{"formula": "AlHMe2 adsorbed on β-Si3N4(0001) with 6.0 NH2 and 6.0 NH per nm²", "case": "molecular adsorption, coverage 0.67 nm⁻²", "xc": "r2SCAN+rVV10", "deformation energy of the surface [eV]": 0.41, "deformation energy of the adsorbate [eV]": 0.38, "interaction energy of the deformed adsorbate and surface [eV]": -2.43, "nonlocal dispersion term of the adsorption energy [eV]": -0.25}
{"formula": "HexSH adsorbed on Si(100)-(2×1), with one H on each dimer atom", "case": "coverage 0.85 per nm², intact", "xc": "r2SCAN+rVV10", "deformation energy of the surface [eV]": 0.01, "deformation energy of the adsorbate [eV]": 0.06, "interaction energy of the deformed adsorbate and surface [eV]": -0.51, "nonlocal dispersion term of the adsorption energy [eV]": -0.37}
{"formula": "iPrOH adsorbed on chlorinated monoclinic HfO2(-111), with 2.3 terminal Cl and 6.9 bridging Cl per nm²", "case": "molecular adsorption, coverage 0.76 nm⁻²", "xc": "r2SCAN+rVV10", "deformation energy of the surface [eV]": 0.67, "deformation energy of the adsorbate [eV]": 0.06, "interaction energy of the deformed adsorbate and surface [eV]": -1.36, "nonlocal dispersion term of the adsorption energy [eV]": -0.34}
{"formula": "SiH₃ on amorphous SiO₂ with 4.1 OH/nm²", "case": "molecular adsorption, coverage 0.69 nm⁻²", "xc": "r2SCAN+rVV10", "remark": "one small patch, and a learned potential made the glass; the surface is metastable, as it has a lower form", "deformation energy of the surface [eV]": 0.01, "deformation energy of the adsorbate [eV]": 0.01, "interaction energy of the deformed adsorbate and surface [eV]": -0.36, "nonlocal dispersion term of the adsorption energy [eV]": -0.14, "zero-point energy change on adsorption [eV]": 0.04, "highest harmonic wavenumber of the adsorbate [cm-1]": 2283}
{"formula": "imidazole adsorbed on Ru(0001), with a quarter layer of O in hcp hollows (2×2)", "case": "molecular adsorption, coverage 0.99 nm⁻²", "xc": "r2SCAN+rVV10", "deformation energy of the surface [eV]": 0.08, "deformation energy of the adsorbate [eV]": 0.04, "interaction energy of the deformed adsorbate and surface [eV]": -1.88, "nonlocal dispersion term of the adsorption energy [eV]": -0.41}
{"formula": "SiH2(NMe2)2 adsorbed on bare Ir(111)", "case": "molecular adsorption, coverage 0.98 nm⁻²", "xc": "r2SCAN+rVV10", "remark": "at best metastable, as a reacted form is lower in r2SCAN+rVV10", "deformation energy of the surface [eV]": 0.01, "deformation energy of the adsorbate [eV]": 0.18, "interaction energy of the deformed adsorbate and surface [eV]": -1.41, "nonlocal dispersion term of the adsorption energy [eV]": -0.71}
{"formula": "Ti(NMe2)4 adsorbed on AlN(0001), with NH2 on three in four of the top Al atoms and NH3 on the rest", "case": "molecular adsorption, coverage 1.00 nm⁻²", "xc": "r2SCAN+rVV10", "remark": "the slab has an unscreened polarization field", "deformation energy of the surface [eV]": 0.01, "deformation energy of the adsorbate [eV]": 0.08, "interaction energy of the deformed adsorbate and surface [eV]": -0.78, "nonlocal dispersion term of the adsorption energy [eV]": -0.57}
{"formula": "acetylacetone (enol) adsorbed on TiN(111), with a full layer of NH in the places of the next N", "case": "coverage 1.08 per nm², intact", "xc": "r2SCAN+rVV10", "remark": "an idealized termination", "deformation energy of the surface [eV]": 0.05, "deformation energy of the adsorbate [eV]": 0.01, "interaction energy of the deformed adsorbate and surface [eV]": -0.67, "nonlocal dispersion term of the adsorption energy [eV]": -0.43}
{"formula": "OH on clean Si₀.₅Ge₀.₅(100), p(2×2) reconstruction with asymmetric (buckled) dimers", "case": "molecular adsorption, coverage 0.82 nm⁻²", "xc": "r2SCAN+rVV10", "remark": "one random arrangement of the alloy", "deformation energy of the surface [eV]": 0.66, "deformation energy of the adsorbate [eV]": 0.00, "interaction energy of the deformed adsorbate and surface [eV]": -5.04, "nonlocal dispersion term of the adsorption energy [eV]": -0.07, "zero-point energy change on adsorption [eV]": 0.14, "highest harmonic wavenumber of the adsorbate [cm-1]": 3806}
{"formula": "ZrCl4 adsorbed on bare hexagonal La2O3(0001)", "case": "coverage 0.83 per nm², intact", "xc": "r2SCAN+rVV10", "deformation energy of the surface [eV]": 1.42, "deformation energy of the adsorbate [eV]": 2.11, "interaction energy of the deformed adsorbate and surface [eV]": -6.41, "nonlocal dispersion term of the adsorption energy [eV]": -0.52, "zero-point energy change on adsorption [eV]": 0.02, "highest harmonic wavenumber of the adsorbate [cm-1]": 705}
{"formula": "AsH3 adsorbed on bare β-Ga2O3(010)", "case": "coverage 0.73 per nm², intact", "xc": "r2SCAN+rVV10", "remark": "the surface is metastable, as it has a lower form; at best metastable, as a reacted form is lower in r2SCAN+rVV10", "deformation energy of the surface [eV]": 0.29, "deformation energy of the adsorbate [eV]": 0.14, "interaction energy of the deformed adsorbate and surface [eV]": -1.48, "nonlocal dispersion term of the adsorption energy [eV]": -0.19, "zero-point energy change on adsorption [eV]": 0.08, "highest harmonic wavenumber of the adsorbate [cm-1]": 2334}
{"formula": "AlMe2Cl adsorbed on bare θ-TaN(0001), ending in Ta", "case": "molecular adsorption, coverage 1.12 nm⁻²", "xc": "r2SCAN+rVV10", "remark": "the surface is metastable, as it has a lower form; at best metastable, as a reacted form is lower in r2SCAN+rVV10", "deformation energy of the surface [eV]": 0.19, "deformation energy of the adsorbate [eV]": 0.58, "interaction energy of the deformed adsorbate and surface [eV]": -3.41, "nonlocal dispersion term of the adsorption energy [eV]": -0.55}
{"formula": "GaI₃ on the hydroxylated (0001) face of alpha-phase Al₂O₃ bearing 15.3 bridging OH nm⁻²", "case": "molecular adsorption, coverage 0.73 nm⁻²", "xc": "r2SCAN+rVV10", "deformation energy of the surface [eV]": 0.89, "deformation energy of the adsorbate [eV]": 0.85, "interaction energy of the deformed adsorbate and surface [eV]": -3.52, "nonlocal dispersion term of the adsorption energy [eV]": -0.53, "zero-point energy change on adsorption [eV]": 0.02, "highest harmonic wavenumber of the adsorbate [cm-1]": 235}
{"formula": "atomic H adsorbed on bare WC(0001), ending in W", "case": "coverage of 1.14 nm⁻²", "xc": "r2SCAN+rVV10", "deformation energy of the surface [eV]": 0.03, "interaction energy of the deformed adsorbate and surface [eV]": -3.56, "nonlocal dispersion term of the adsorption energy [eV]": -0.04, "zero-point energy change on adsorption [eV]": 0.21, "highest harmonic wavenumber of the adsorbate [cm-1]": 1153}
{"formula": "aniline adsorbed on bare Al(111)", "case": "coverage 0.91 per nm², intact", "xc": "r2SCAN+rVV10", "deformation energy of the surface [eV]": 0.07, "deformation energy of the adsorbate [eV]": 0.04, "interaction energy of the deformed adsorbate and surface [eV]": -1.02, "nonlocal dispersion term of the adsorption energy [eV]": -0.38}
{"formula": "ZrCp(NMe2)3 adsorbed on bare monoclinic ZrO2(-111)", "case": "molecular adsorption, coverage 0.75 nm⁻²", "xc": "r2SCAN+rVV10", "deformation energy of the surface [eV]": 1.00, "deformation energy of the adsorbate [eV]": 2.52, "interaction energy of the deformed adsorbate and surface [eV]": -6.25, "nonlocal dispersion term of the adsorption energy [eV]": -1.20}
{"formula": "Mo(NMe2)4 adsorbed on bare W(110)", "case": "coverage 0.88 per nm², intact", "xc": "r2SCAN+rVV10", "remark": "partly dissociated, with a bond stretched by over 18%; at best metastable, as a reacted form is lower in r2SCAN+rVV10", "deformation energy of the surface [eV]": 0.61, "deformation energy of the adsorbate [eV]": 5.92, "interaction energy of the deformed adsorbate and surface [eV]": -11.36, "nonlocal dispersion term of the adsorption energy [eV]": -1.56}